Relaxed structures from a DFT study of one CO2 molecule in amorphous TiSi2O6

They can include metastable forms, forms that only their symmetry keeps from distorting, and reference structures, such as a clean host or a free molecule. Many lattices were held, and may come from another functional. Learned potentials proposed many of the starting structures, and made any amorphous part.

A cell of the film with one added CO2 (1 C, 74 O, 24 Si and 12 Ti atoms), relaxed in r2SCAN+rVV10:
111
Lattice="11.3747 0.2908 -0.1007 0.285 11.7383 -0.0142 -0.1017 -0.0138 11.7786" pbc="T T T"
O 7.792 3.03 -0.06
O 10.359 3.671 0.122
O 2.368 9.439 0.16
O 1.755 1.321 0.283
O 11.289 8.732 0.264
Si 0.781 9.809 0.251
O 4.55 11.084 0.516
O 9.539 1.189 0.721
O 2.37 5.108 0.674
O 10.739 6.217 0.67
O 8.699 7.934 0.654
Si 3.894 9.617 0.7
Si 9.167 2.784 0.752
Ti 6.263 11.606 0.848
Si 10.292 7.719 1.013
O 4.187 3.474 1.606
O 6.466 7.524 1.62
O 0.51 10.643 1.6
O 5.888 1.5 1.66
Si 2.905 4.38 2.001
Ti 10.423 0.418 2.119
O 4.024 9.252 2.246
O 8.926 3.144 2.308
O 7.042 10.81 2.292
Si 5.305 2.741 2.511
Ti 7.997 7.326 2.457
O 1.734 3.44 2.598
O 10.048 7.867 2.629
O 11.331 1.788 2.747
O 6.438 3.804 2.924
O 8.278 5.617 2.85
O 3.357 5.484 3.102
Si 7.996 4.074 3.239
O 9.581 11.442 3.344
Si 1.121 2.322 3.576
Si 4.263 9.78 3.753
Ti 7.832 11.553 3.78
O 4.613 2.232 3.89
O 4.633 11.363 3.877
O 2.221 1.22 4.032
O 8.012 8.101 4.19
O 5.458 8.872 4.342
Si 3.752 1.016 4.503
O 7.233 1.444 4.527
O 2.858 9.594 4.492
Ti 10.195 8.049 4.61
O 0.486 8.442 4.566
O 8.352 3.755 4.79
O 0.451 3.022 4.873
Ti 3.492 5.668 4.899
Si 6.901 8.92 5.083
O 7.425 10.452 5.136
O 10.447 6.412 5.265
Si 1.904 8.587 5.313
O 2.628 7.148 5.447
O 2.634 4.239 5.563
O 5.174 5.635 5.566
Si 7.701 2.528 5.654
O 3.81 1.013 6.12
O 9.711 8.916 6.149
Si 1.295 3.534 6.156
O 6.49 3.128 6.539
O 6.718 8.324 6.565
O 8.751 1.779 6.66
O 1.715 9.265 6.766
Si 10.691 5.98 6.851
O 0.439 4.552 7.042
Ti 5.727 4.715 7.043
O 1.679 2.276 7.074
O 4.3 9.807 7.208
Si 2.847 1.228 7.419
O 9.322 5.546 7.555
O 11.239 7.339 7.579
Si 10.145 8.552 7.685
Si 2.76 9.997 7.748
O 2.45 11.571 7.84
Ti 5.717 8.96 7.935
O 4.204 4.306 7.958
Si 8.763 1.488 8.25
O 6.762 5.622 8.151
O 10.815 9.813 8.421
O 8.873 8.012 8.536
O 10.069 0.638 8.696
O 3.689 1.796 8.68
O 4.752 7.663 8.812
O 7.445 0.671 8.851
Ti 8.298 6.3 8.925
O 6.523 10.183 8.967
O 8.482 2.843 9.107
Si 4.063 3.287 9.203
O 2.638 9.31 9.217
Si 10.451 10.962 9.482
O 5.52 3.165 9.905
O 0.784 1.814 9.953
Ti 3.508 7.954 10.025
Si 7.443 11.048 10.016
Ti 7.062 2.315 10.185
O 2.951 3.825 10.241
O 9.024 10.654 10.178
O 9.242 5.565 10.318
O 2.548 6.462 10.257
O 7.013 7.257 10.291
O 0.507 4.794 10.521
O 0.229 10.652 10.731
Si 2.068 5.034 10.852
O 6.594 0.6 10.995
C 1.217 1.561 11.004
Si 10.48 5.122 11.232
O 6.939 10.068 11.425
O 4.6 8.529 11.511
Ti 6.772 8.22 11.669

A cell of the film with one added CO2 (1 C, 74 O, 24 Si and 12 Ti atoms), relaxed in r2SCAN+rVV10:
111
Lattice="11.3747 0.2908 -0.1007 0.285 11.7383 -0.0142 -0.1017 -0.0138 11.7786" pbc="T T T"
O 7.728 3.011 -0.033
O 10.293 3.652 0.128
O 1.515 1.363 0.169
O 2.366 9.38 0.179
O 11.28 8.711 0.287
Si 0.781 9.78 0.261
O 2.411 5.105 0.597
O 9.467 1.16 0.748
O 10.741 6.19 0.692
O 8.694 7.903 0.665
O 4.57 10.938 0.68
Si 9.113 2.762 0.766
Si 3.881 9.483 0.777
Ti 6.264 11.581 0.879
Si 10.287 7.692 1.029
O 4.181 3.482 1.61
O 6.459 7.538 1.643
O 0.526 10.639 1.598
O 5.866 1.491 1.656
Si 2.902 4.413 1.958
Ti 10.427 0.415 2.107
O 8.893 3.131 2.324
O 3.929 9.08 2.319
O 7.123 10.84 2.301
Si 5.301 2.738 2.507
O 1.714 3.471 2.525
Ti 7.989 7.326 2.475
O 10.045 7.86 2.644
O 11.308 1.822 2.694
O 6.422 3.801 2.943
O 8.263 5.615 2.862
O 3.326 5.525 3.059
Si 7.982 4.073 3.257
O 9.645 11.444 3.389
Si 1.103 2.357 3.511
Si 4.23 9.742 3.767
O 4.583 11.334 3.764
Ti 7.891 11.561 3.806
O 2.202 1.24 3.932
O 4.613 2.203 3.876
O 8.005 8.111 4.202
Si 3.719 0.982 4.419
O 5.457 8.888 4.366
O 7.269 1.447 4.554
Ti 10.193 8.059 4.619
O 0.49 8.444 4.61
O 2.853 9.624 4.57
O 0.456 3.066 4.815
O 8.35 3.771 4.81
Ti 3.5 5.685 4.862
Si 6.901 8.934 5.101
O 7.428 10.465 5.148
O 10.432 6.423 5.278
Si 1.904 8.59 5.364
O 2.666 4.231 5.511
O 5.195 5.651 5.489
O 2.639 7.151 5.46
Si 7.713 2.54 5.681
O 3.757 0.933 6.031
Si 1.31 3.556 6.101
O 9.69 8.931 6.149
O 6.485 3.141 6.542
O 6.715 8.338 6.582
O 8.762 1.813 6.708
O 1.725 9.259 6.823
Si 10.723 6.005 6.86
O 1.659 2.27 7.001
O 0.494 4.593 7.004
Ti 5.758 4.764 6.99
O 4.308 9.823 7.237
Si 2.845 1.236 7.341
O 9.387 5.543 7.605
O 11.259 7.384 7.566
Si 10.148 8.585 7.681
Si 2.772 10.025 7.781
O 4.233 4.417 7.91
O 2.462 11.604 7.859
Ti 5.713 8.953 7.961
O 6.799 5.683 8.082
Si 8.76 1.52 8.3
O 10.782 9.879 8.389
O 3.742 1.882 8.51
O 8.899 8.021 8.55
O 10.082 0.705 8.784
O 4.721 7.665 8.83
O 7.445 0.679 8.873
Ti 8.315 6.314 8.93
O 6.53 10.181 8.977
Si 4.066 3.351 9.115
O 8.44 2.869 9.151
O 2.658 9.367 9.262
Si 10.449 10.987 9.506
O 5.503 3.226 9.862
Ti 3.471 7.957 10.037
Si 7.437 11.049 10.033
O 2.889 3.865 10.096
Ti 7.004 2.319 10.199
O 2.449 6.494 10.204
O 9.021 10.668 10.199
O 7.008 7.266 10.278
O 9.206 5.577 10.355
O 0.458 4.756 10.519
O 0.237 10.605 10.734
Si 2.023 5.042 10.785
O 6.546 0.584 11
O 3.625 1.427 11.207
Si 10.444 5.099 11.253
O 6.933 10.05 11.436
O 4.588 8.441 11.547
C 2.519 1.388 11.573
Ti 6.771 8.205 11.674

A cell of the film with one added CO2 (1 C, 74 O, 24 Si and 12 Ti atoms), relaxed in r2SCAN+rVV10:
111
Lattice="11.3747 0.2908 -0.1007 0.285 11.7383 -0.0142 -0.1017 -0.0138 11.7786" pbc="T T T"
O 7.743 3.086 0.033
O 10.319 3.785 0.168
O 2.306 9.456 0.157
Si 0.732 9.861 0.225
O 11.219 8.804 0.269
O 4.476 11.095 0.473
O 9.615 1.293 0.642
O 2.549 4.976 0.654
O 10.783 6.293 0.744
O 8.666 7.954 0.674
Si 3.835 9.613 0.658
Si 9.163 2.856 0.777
Ti 6.219 11.475 0.83
Si 10.263 7.781 1.041
O 0.444 10.742 1.536
O 4.314 3.222 1.588
O 6.43 7.442 1.588
Si 3.072 4.22 1.968
Ti 10.354 0.498 2.097
O 6.134 1.256 2.057
O 3.989 9.229 2.196
O 6.8 10.493 2.175
O 8.934 3.139 2.355
Ti 7.949 7.314 2.461
Si 5.399 2.609 2.63
O 1.853 3.333 2.563
O 10.007 7.93 2.651
O 11.293 1.851 2.771
O 8.272 5.609 2.867
O 6.449 3.76 3.002
O 9.156 11.659 2.984
O 3.551 5.313 3.07
Si 8.011 4.071 3.292
Ti 7.47 11.722 3.541
Si 1.147 2.307 3.574
Si 4.235 9.738 3.704
O 4.626 11.325 3.854
O 2.179 1.137 4.047
O 4.571 2.192 3.965
O 7.967 8.074 4.185
O 11.46 11.155 4.197
O 5.403 8.814 4.317
O 2.817 9.565 4.427
Si 3.712 0.949 4.523
Ti 10.193 7.995 4.601
O 0.557 8.165 4.587
O 7.169 1.462 4.651
O 8.359 3.764 4.846
O 0.553 3.057 4.88
Ti 3.624 5.628 4.862
O 7.333 10.523 4.895
Si 6.872 8.982 4.997
C 11.464 11.711 5.232
O 10.313 6.364 5.307
Si 1.962 8.502 5.292
O 2.808 7.135 5.438
O 2.741 4.242 5.582
O 5.276 5.619 5.573
Si 7.686 2.553 5.721
O 3.762 0.904 6.131
O 9.742 9.005 6.063
Si 1.386 3.572 6.173
O 11.197 0.531 6.262
O 6.75 8.487 6.526
O 6.492 3.16 6.628
O 8.756 1.863 6.744
O 1.714 9.269 6.701
Si 10.715 5.999 6.874
O 0.531 4.633 7.011
O 1.745 2.321 7.124
Ti 5.754 4.747 7.105
O 4.269 9.83 7.185
Si 2.853 1.194 7.449
O 11.239 7.416 7.521
Si 10.136 8.629 7.61
O 9.424 5.514 7.679
Si 2.733 9.979 7.74
Ti 5.726 9.043 7.897
O 2.428 11.556 7.904
O 4.231 4.323 8.01
O 6.823 5.659 8.176
Si 8.751 1.595 8.332
O 10.753 9.931 8.328
O 8.868 8.054 8.448
O 3.779 1.75 8.648
O 10.059 0.768 8.811
O 4.812 7.682 8.753
O 7.429 0.76 8.901
Ti 8.346 6.352 8.944
O 6.495 10.287 8.933
O 8.444 2.937 9.2
Si 4.06 3.249 9.205
O 2.609 9.218 9.172
Si 10.424 11.026 9.466
O 5.477 3.182 9.994
Ti 3.551 7.895 9.961
Si 7.424 11.115 10.006
O 2.854 3.704 10.169
O 2.661 6.368 10.249
O 8.997 10.683 10.151
Ti 7.034 2.364 10.271
O 7.021 7.294 10.296
O 9.279 5.72 10.391
O 0.529 4.852 10.592
O 0.223 10.652 10.672
Si 2.115 4.964 10.853
O 6.594 0.632 11.058
Si 10.502 5.219 11.294
O 6.897 10.082 11.367
O 4.564 8.541 11.47
Ti 6.753 8.225 11.678

A cell of the film with one added CO2 (1 C, 74 O, 24 Si and 12 Ti atoms), relaxed in r2SCAN+rVV10:
111
Lattice="11.3747 0.2908 -0.1007 0.285 11.7383 -0.0142 -0.1017 -0.0138 11.7786" pbc="T T T"
O 7.716 3.16 -0.03
O 10.312 3.649 0.089
O 11.358 8.621 0.114
Si 0.755 9.754 0.066
O 2.357 9.492 0.186
O 4.635 11.058 0.347
O 8.747 7.941 0.594
Si 3.915 9.64 0.633
O 10.734 6.157 0.67
O 9.334 1.26 0.793
Si 9.082 2.876 0.782
O 2.335 5.158 0.769
Ti 6.267 11.692 0.794
Si 10.34 7.687 0.941
O 11.545 10.935 1.169
O 5.705 1.618 1.472
O 6.499 7.678 1.579
O 2.312 0.166 1.789
O 3.99 3.507 1.919
Ti 10.313 0.432 2.07
Si 2.721 4.468 2.168
O 4.053 9.344 2.196
O 8.914 3.275 2.338
Ti 8.027 7.399 2.399
O 6.966 11.04 2.35
Si 5.218 2.702 2.565
O 10.117 7.858 2.557
C 2.074 11.314 2.639
O 1.478 3.561 2.68
O 11.331 1.728 2.765
O 8.122 5.684 2.827
O 6.374 3.749 2.965
Si 7.912 4.142 3.258
O 3.095 5.589 3.284
O 9.592 11.384 3.329
O 1.557 10.712 3.496
Si 0.988 2.386 3.663
Si 4.311 9.587 3.771
Ti 7.876 11.612 3.835
O 4.748 1.945 3.924
O 8.143 8.167 4.126
O 4.279 11.175 4.133
O 2.215 1.45 4.178
O 5.705 8.916 4.168
Ti 10.259 7.975 4.54
O 3.176 8.754 4.51
Si 3.69 0.965 4.631
O 7.383 1.511 4.563
O 0.563 8.322 4.583
O 8.29 3.899 4.817
O 0.277 2.979 4.993
Ti 3.322 5.572 5.092
Si 7.045 8.958 5.056
O 10.492 6.346 5.233
O 7.497 10.508 5.195
Si 1.935 8.321 5.424
O 2.59 4.01 5.596
Si 7.735 2.635 5.693
O 5.046 5.615 5.654
O 2.305 6.817 5.912
O 9.68 8.857 6.039
O 3.764 1.043 6.24
Si 1.206 3.439 6.248
O 6.759 8.33 6.507
O 6.466 3.144 6.557
O 8.827 1.96 6.7
O 1.817 9.348 6.658
Si 10.716 5.988 6.838
O 0.453 4.552 7.114
Ti 5.676 4.708 7.106
O 1.553 2.19 7.199
O 4.372 9.832 7.235
Si 2.791 1.211 7.534
O 9.328 5.576 7.523
O 11.229 7.382 7.537
Si 10.105 8.574 7.587
Si 2.819 9.973 7.75
Ti 5.808 8.975 7.914
O 4.14 4.32 8.028
O 2.469 11.525 7.962
O 6.773 5.607 8.159
O 10.726 9.928 8.179
Si 8.83 1.595 8.274
O 8.862 8.045 8.484
O 10.158 0.757 8.69
O 4.843 7.642 8.742
O 7.519 0.737 8.822
O 3.628 1.81 8.773
Ti 8.315 6.319 8.901
O 6.615 10.215 8.94
O 8.54 2.919 9.175
O 2.658 9.178 9.162
Si 4.04 3.292 9.274
Si 10.502 11.009 9.341
O 5.545 3.181 9.866
Ti 3.59 7.868 9.963
Si 7.527 11.101 9.983
O 9.113 10.719 10.124
Ti 7.091 2.379 10.2
O 9.294 5.598 10.274
O 2.615 6.405 10.297
O 7.046 7.289 10.253
O 3.001 3.798 10.392
O 0.546 4.748 10.548
O 0.352 10.53 10.477
Si 2.091 5.012 10.943
O 6.668 0.649 10.964
Si 10.493 5.092 11.21
O 7.04 10.123 11.406
O 4.607 8.526 11.457
Ti 6.824 8.288 11.615

A cell of the film with one added CO2 (1 C, 74 O, 24 Si and 12 Ti atoms), relaxed in r2SCAN+rVV10:
111
Lattice="11.3747 0.2908 -0.1007 0.285 11.7383 -0.0142 -0.1017 -0.0138 11.7786" pbc="T T T"
O 7.803 3.055 -0.067
O 2.453 9.365 0.037
O 10.38 3.703 0.113
Si 0.885 9.81 0.13
O 11.342 8.782 0.236
O 4.599 11.05 0.428
O 9.581 1.197 0.609
O 2.503 5.182 0.576
O 10.848 6.247 0.599
O 8.772 7.931 0.57
Si 3.971 9.57 0.593
Si 9.198 2.789 0.707
Ti 6.296 11.642 0.762
Si 10.363 7.734 0.949
O 0.698 10.739 1.43
O 5.814 1.566 1.458
O 6.526 7.548 1.527
O 4.107 3.476 1.726
Ti 10.544 0.443 1.959
Si 2.879 4.492 1.975
O 4.094 9.182 2.13
O 7.111 10.975 2.248
O 8.956 3.076 2.283
Ti 8.057 7.304 2.351
Si 5.325 2.731 2.463
O 1.596 3.66 2.51
O 10.097 7.849 2.564
O 0.032 1.555 2.684
O 8.334 5.583 2.685
O 6.472 3.796 2.829
O 3.322 5.599 3.078
Si 8.028 4.067 3.154
O 9.735 11.393 3.169
Si 1.142 2.427 3.444
Si 4.288 9.688 3.649
O 2.374 1.432 3.748
Ti 8.014 11.567 3.728
O 4.529 11.285 3.778
O 4.856 2.087 3.875
O 8.057 8.033 4.104
O 5.538 8.857 4.234
Si 3.786 0.993 4.378
O 2.919 9.336 4.379
O 7.486 1.436 4.532
Ti 10.208 7.964 4.549
O 0.477 8.422 4.565
O 8.366 3.847 4.726
O 0.467 2.974 4.814
Ti 3.479 5.636 4.888
Si 6.97 8.898 4.984
O 7.523 10.418 5.012
O 0.901 11.545 5.065
O 10.515 6.338 5.199
Si 1.913 8.489 5.291
O 2.696 4.116 5.461
O 5.174 5.655 5.514
O 2.522 7.011 5.544
C 11.245 11.629 5.477
Si 7.798 2.606 5.628
O 3.733 0.96 5.991
O 10.21 11.423 5.967
Si 1.332 3.486 6.088
O 9.668 8.785 6.086
O 6.51 3.137 6.448
O 6.772 8.335 6.478
O 8.877 2.023 6.7
O 1.774 9.28 6.691
Si 10.772 5.966 6.799
O 1.661 2.234 7.041
O 0.538 4.552 6.976
Ti 5.764 4.726 6.977
O 4.361 9.83 7.13
Si 2.859 1.201 7.339
O 9.413 5.533 7.522
O 11.3 7.348 7.508
Si 10.17 8.531 7.62
Si 2.824 9.988 7.684
Ti 5.79 8.989 7.849
O 2.485 11.553 7.824
O 4.242 4.329 7.899
O 6.838 5.601 8.07
Si 8.866 1.581 8.254
O 10.814 9.855 8.271
O 3.762 1.796 8.539
O 8.936 7.995 8.522
O 10.178 0.716 8.68
O 4.845 7.668 8.705
O 7.544 0.727 8.787
Ti 8.362 6.279 8.882
O 6.617 10.213 8.874
Si 4.108 3.272 9.117
O 2.708 9.262 9.13
O 8.577 2.895 9.17
Si 10.524 10.986 9.381
O 5.566 3.163 9.821
Ti 3.587 7.906 9.921
Si 7.524 11.069 9.941
O 2.623 6.408 10.101
O 9.105 10.685 10.098
Ti 7.111 2.342 10.16
O 2.99 3.769 10.168
O 7.07 7.227 10.224
O 9.314 5.578 10.28
O 0.573 4.751 10.48
O 0.332 10.6 10.586
Si 2.141 5.007 10.766
O 6.651 0.609 10.914
Si 10.549 5.125 11.194
O 7.015 10.08 11.348
O 4.69 8.499 11.397
Ti 6.841 8.228 11.576

A cell of the film (72 O, 24 Si and 12 Ti atoms), relaxed in r2SCAN+rVV10:
108
Lattice="11.3747 0.2908 -0.1007 0.285 11.7383 -0.0142 -0.1017 -0.0138 11.7786" pbc="T T T"
O 7.765 3.033 -0.038
O 10.328 3.677 0.126
O 2.368 9.427 0.163
Si 0.783 9.812 0.244
O 11.284 8.741 0.278
O 4.544 11.08 0.535
O 9.508 1.188 0.736
O 2.37 5.077 0.654
O 10.739 6.221 0.669
O 8.694 7.932 0.652
Si 3.894 9.607 0.704
Si 9.147 2.787 0.763
Ti 6.265 11.596 0.857
Si 10.287 7.721 1.014
O 4.205 3.455 1.585
O 6.46 7.52 1.615
O 0.524 10.672 1.58
O 5.914 1.486 1.684
Si 2.919 4.36 1.979
Ti 10.415 0.421 2.116
O 4.022 9.235 2.249
O 8.922 3.142 2.323
O 7.051 10.792 2.292
Si 5.316 2.736 2.512
Ti 7.99 7.327 2.457
O 1.758 3.405 2.578
O 10.039 7.871 2.629
O 11.339 1.787 2.736
O 6.436 3.806 2.936
O 8.275 5.619 2.854
O 3.368 5.465 3.079
Si 7.995 4.077 3.25
O 9.583 11.437 3.347
Si 1.13 2.312 3.575
Si 4.261 9.779 3.751
Ti 7.832 11.553 3.778
O 4.607 2.23 3.884
O 4.645 11.36 3.86
O 2.22 1.2 4.03
O 8.001 8.099 4.19
O 5.448 8.868 4.353
Si 3.756 1.007 4.493
O 7.245 1.442 4.543
O 2.852 9.619 4.489
Ti 10.192 8.059 4.605
O 0.481 8.457 4.565
O 8.352 3.762 4.802
O 0.472 3.023 4.871
Ti 3.503 5.674 4.876
Si 6.895 8.919 5.087
O 7.418 10.453 5.131
O 10.451 6.425 5.264
Si 1.905 8.598 5.303
O 2.635 7.159 5.407
O 2.65 4.248 5.552
O 5.179 5.64 5.556
Si 7.705 2.532 5.667
O 3.815 1.002 6.108
O 9.694 8.927 6.137
Si 1.314 3.548 6.153
O 6.486 3.13 6.541
O 6.715 8.331 6.573
O 8.759 1.801 6.684
O 1.724 9.259 6.764
Si 10.707 6.003 6.851
O 0.461 4.577 7.03
Ti 5.729 4.722 7.038
O 1.701 2.295 7.083
O 4.303 9.812 7.219
Si 2.86 1.226 7.41
O 9.347 5.559 7.567
O 11.245 7.374 7.57
Si 10.139 8.581 7.675
Si 2.759 9.999 7.75
O 2.446 11.576 7.828
Ti 5.717 8.961 7.948
O 4.213 4.309 7.956
O 6.774 5.633 8.136
Si 8.762 1.522 8.277
O 10.787 9.871 8.381
O 8.882 8.027 8.538
O 3.718 1.787 8.658
O 10.084 0.704 8.754
O 4.739 7.664 8.817
O 7.449 0.688 8.864
Ti 8.303 6.313 8.922
O 6.528 10.194 8.967
O 8.453 2.876 9.125
Si 4.054 3.282 9.195
O 2.63 9.312 9.218
Si 10.452 10.992 9.485
O 5.498 3.178 9.93
Ti 3.491 7.947 10.027
Si 7.443 11.059 10.02
Ti 7.039 2.327 10.202
O 2.907 3.805 10.197
O 9.026 10.673 10.181
O 9.223 5.58 10.328
O 2.533 6.45 10.254
O 7.008 7.275 10.276
O 0.481 4.786 10.511
O 0.237 10.636 10.717
Si 2.047 5.013 10.834
O 6.578 0.602 11
Si 10.463 5.123 11.235
O 6.941 10.071 11.427
O 4.599 8.527 11.507
Ti 6.769 8.222 11.664

A cell of the film with one added CO2 (1 C, 74 O, 24 Si and 12 Ti atoms), relaxed in r2SCAN+rVV10:
111
Lattice="11.8276 0.0643 -0.23 0.0642 11.7037 0.0183 -0.2289 0.0183 12.0015" pbc="T T T"
Ti 5.141 7.806 -0.076
Ti 2.192 4.868 -0.005
Si 2.812 9.704 0.134
O 10.573 4.489 0.216
O 2.492 11.274 0.311
O 6.619 0.189 0.418
O 6.849 8.175 0.41
Ti 5.32 3.991 0.645
O 9.173 0.431 0.944
O 4.055 6.957 1.159
O 6.318 5.339 1.374
O 2.288 1.913 1.495
O 2.562 9.006 1.607
Si 7.784 11.736 1.635
Si 2.004 0.334 1.661
O 2.197 4.519 1.779
O 0.41 0.127 1.89
Ti 10.707 1.113 1.902
O 4.503 3.21 2.042
Ti 10.317 4.511 2.018
Ti 6.93 8.664 2.131
O 7.825 10.237 2.229
Si 2.898 3.16 2.332
Si 3.708 8.078 2.296
O 10.846 2.844 2.377
O 8.589 4.737 2.507
O 5.145 8.882 2.456
Si 7.217 5.573 2.721
O 7.372 1.072 2.807
O 7.556 7.158 2.913
O 2.964 11.476 2.901
O 11.33 5.654 3
O 10.075 0.509 3.504
O 3.317 7.559 3.77
O 2.657 2.972 3.902
O 5.261 0.098 3.999
O 6.387 5.108 4.034
Si 6.544 1.072 4.195
Si 3.787 11.37 4.282
O 10.731 8.139 4.518
O 0.63 1.418 4.592
O 6.187 2.587 4.569
Ti 11.029 6.34 4.645
O 0.347 10.418 4.763
Ti 11.171 0.336 4.908
O 3.633 9.901 4.931
Si 2.082 1.968 5.02
Si 6.252 4.046 5.243
Si 3.783 8.3 5.15
O 3.105 0.743 5.301
O 9.563 5.512 5.272
Si 11.315 9.384 5.359
O 7.412 0.517 5.451
O 5.337 7.987 5.519
O 10.178 10.413 5.953
O 4.87 4.192 6.092
O 0.485 6.074 6.149
O 7.487 4.268 6.291
O 1.916 2.781 6.369
O 2.893 7.729 6.365
O 6.272 10.182 6.515
Si 8.983 4.821 6.623
O 10.73 1.08 6.668
Si 6.14 8.617 6.78
O 0.367 8.726 6.817
Si 6.949 11.593 6.869
O 7.577 7.889 6.962
O 9.94 3.602 7.066
Ti 1.347 7.295 7.191
O 5.734 0.809 7.517
O 1.333 11.494 7.476
Ti 10.032 11.355 7.623
Si 4.574 4.359 7.682
O 9.044 5.934 7.815
O 8.229 11.383 7.833
Si 2.237 2.783 7.934
C 2.228 10.867 7.896
O 5.004 5.839 8.034
O 3.006 4.214 8.118
Ti 10.837 2.542 8.229
O 5.336 8.39 8.181
Si 8.233 7.235 8.315
O 3.113 10.238 8.317
O 3.317 1.627 8.378
O 5.386 3.212 8.512
Si 4.932 1.648 8.636
O 10.915 10.09 8.585
O 0.815 2.628 8.661
Si 5.491 7.001 9.003
O 1.287 7.258 9.02
O 9.04 8.367 9.106
O 10.228 0.935 9.154
O 7.057 6.763 9.329
O 10.407 3.496 9.729
Si 10.2 9.262 9.786
O 5.267 1.049 10.102
O 4.656 6.983 10.367
O 7.872 1.24 10.532
Si 0.921 7.719 10.535
O 11.184 8.183 10.472
O 9.671 10.45 10.791
Ti 9.507 0.59 10.852
O 1.697 9.079 10.962
Si 6.398 1.321 11.228
Si 11.02 3.406 11.223
O 0.793 3.646 11.399
O 1.315 6.513 11.537
O 3.691 4.448 11.573
O 4.136 9.437 11.736
O 10.667 1.865 11.761
O 6.171 2.792 11.861

A cell of the film with one added CO2 (1 C, 74 O, 24 Si and 12 Ti atoms), relaxed in r2SCAN+rVV10:
111
Lattice="11.8276 0.0643 -0.23 0.0642 11.7037 0.0183 -0.2289 0.0183 12.0015" pbc="T T T"
O 6.248 2.632 -0.095
Ti 2.194 4.902 0.008
Si 2.77 9.77 0.128
O 10.677 4.454 0.27
O 2.457 11.34 0.315
O 6.63 0.071 0.379
O 6.766 8.208 0.392
Ti 5.297 3.957 0.664
O 9.171 0.392 0.932
O 4.026 7.013 1.133
O 6.325 5.289 1.391
O 2.208 1.956 1.566
O 2.524 9.059 1.593
Si 7.781 11.685 1.613
Si 1.973 0.365 1.687
O 2.163 4.57 1.795
O 0.386 0.107 1.917
Ti 10.682 1.09 1.912
O 4.447 3.237 2.072
Ti 10.358 4.503 2.063
Ti 6.876 8.666 2.123
O 7.831 10.202 2.247
Si 3.667 8.126 2.279
O 10.809 2.818 2.414
Si 2.846 3.211 2.371
O 8.622 4.776 2.501
O 5.099 8.928 2.469
Si 7.223 5.57 2.728
O 7.349 1.049 2.755
O 7.512 7.165 2.894
O 2.959 11.501 2.9
O 11.375 5.616 3.068
O 10.061 0.484 3.512
O 3.247 7.598 3.741
O 2.618 3.058 3.948
O 5.254 0.104 3.999
O 6.426 5.108 4.06
Si 6.549 1.065 4.161
Si 3.776 11.397 4.286
O 6.204 2.585 4.528
O 10.753 8.147 4.516
O 0.632 1.432 4.565
Ti 11.046 6.346 4.687
O 0.377 10.427 4.807
Ti 11.193 0.339 4.898
O 3.622 9.929 4.929
Si 2.066 2.005 5.033
Si 3.749 8.325 5.115
Si 6.282 4.021 5.244
O 3.099 0.786 5.289
O 9.579 5.527 5.329
O 7.438 0.517 5.405
O 5.313 7.981 5.419
Si 11.309 9.393 5.374
O 10.163 10.427 5.942
O 4.911 4.163 6.111
O 0.497 6.086 6.189
O 7.525 4.2 6.288
O 1.865 2.768 6.407
O 2.887 7.761 6.353
O 6.348 10.142 6.432
O 10.899 1.042 6.698
Si 8.994 4.794 6.655
Si 6.134 8.585 6.677
O 0.33 8.735 6.85
Si 6.978 11.567 6.813
O 7.55 7.818 6.873
O 9.975 3.59 7.095
Ti 1.352 7.335 7.205
O 5.725 0.739 7.452
Ti 10.06 11.378 7.614
Si 4.636 4.302 7.709
O 8.248 11.406 7.797
O 8.982 5.895 7.865
Si 2.268 2.75 7.957
O 3.066 4.168 8.135
O 5.119 5.762 8.09
O 5.274 8.372 8.051
O 3.33 1.568 8.346
Ti 10.887 2.556 8.274
Si 8.228 7.268 8.253
O 5.427 3.121 8.509
Si 4.942 1.562 8.596
O 10.972 10.163 8.585
O 0.866 2.6 8.726
O 9.106 8.417 8.933
Si 5.478 7.043 8.959
O 1.324 7.28 9.03
O 10.196 0.979 9.151
O 7.053 6.956 9.33
Si 10.212 9.289 9.73
O 10.476 3.526 9.762
O 5.283 0.926 10.048
O 4.606 7.071 10.299
O 11.169 8.196 10.425
Si 0.913 7.745 10.532
O 7.854 1.257 10.558
O 9.631 10.453 10.733
Ti 9.484 0.593 10.849
O 7.75 4.685 10.911
O 1.662 9.117 10.967
Si 6.357 1.234 11.216
Si 11.09 3.375 11.254
C 8.254 5.657 11.321
O 0.86 3.617 11.418
O 1.286 6.534 11.537
O 3.698 4.5 11.598
O 8.751 6.626 11.743
O 4.094 9.516 11.722
O 10.682 1.842 11.765
Ti 4.845 7.891 11.876
